First-principles data

formula	space group	theory	remark	result
CrPb4	Im-3m	MACE-MPA-0 (machine-learned potential)	not the ground state; without LO-TO splitting	highest Γ-point phonon frequency 150 1/cm
RuCu2Al	Pmmm	DFT (r2SCAN)	-	theoretical band gap Eg 0.00 eV